A (110)-oriented surface of half-Heusler MnCuSb (MnCuSb termination above MnCuSb) was studied in r²SCAN, where its work function equals 4.33 eV.
A (111)-oriented surface of ordered Hf$_{0.5}$Zr$_{1.5}$Ga (Fmm2, #42) (Zr termination above Ga, Zr and Hf) was studied in r²SCAN, where its work function equals 3.57 eV.
A (10-10)-oriented surface of covellite CuS (P6$_{3}$/mmc, #194) (Cu (out of Cu$_{3}$S) termination above Cu$_{2}$S (out of Cu$_{3}$S) and 4 S) was studied in r²SCAN, where its work function equals 5.19 eV.
Within r²SCAN, a (110)-oriented surface of MnPd$_{4}$ (I4/m, #87) (half a plane of Pd termination above Mn) is found to have a work function of 4.27 eV.
Within r²SCAN, a (100)-oriented surface of GdMg$_{2}$ (Fd-3m, #227) (half a plane of Mg termination above Gd) is found to have a work function of 3.39 eV.
Within r²SCAN, a (100)-oriented surface of Sr$_{4}$Mg$_{3}$Ag (P4/mmm, #123) (half a plane of Sr termination above Mg$_{3}$Ag) is found to have a work function of 2.70 eV.
The (001) surface of YNiSn (Pnma) (ending in Y over NiSn) was studied in r²SCAN, where its work function equals 3.16 eV.
Within r²SCAN, the (101) surface of ZrVGe (I4/mmm) (ending in half a plane of Zr over V) is found to have a work function of 3.57 eV.
A (0001)-oriented surface of Sc$_{3}$Rh$_{4}$Zn (R-3m, #166) (Zn termination above Rh) was studied in r²SCAN, where its work function equals 4.46 eV.
A (114)-oriented surface of Ba$_{3}$Zn$_{4}$Ge$_{4}$ (Immm, #71) (Ge termination above Ge and BaZn) was studied in r²SCAN, where its work function equals 3.20 eV.
A (01-12)-oriented surface of ZrCo$_{3}$B$_{2}$ (R-3m, #166) (half a plane of Co termination above ZrCoB$_{2}$) was studied in r²SCAN, where its work function equals 4.34 eV.
A (111)-oriented surface of Pt$_{2}$ZrIn (Fm-3m, #225) (Pt termination above Zr) was studied in r²SCAN, where its work function equals 4.59 eV.
The (30-31) surface of Ti3S4 (P63/m) (ending in S (out of TiS2) over TiS (out of TiS2) and S) was studied in r²SCAN, where its work function equals 4.30 eV.
The (100) surface of CaCrOTe2 (C2/m) (ending in Ca over OTe) was studied in r²SCAN, where its work function equals 4.05 eV.
A (110)-oriented surface of C16 Zr$_{2}$Ni (half a plane of Zr termination above Zr) was studied in r²SCAN, where its work function equals 3.48 eV.
A (101)-oriented surface of Y$_{2}$SiSe (I4$_{1}$/amd, #141) (YSe termination above YSi) was studied in r²SCAN, where its work function equals 3.41 eV.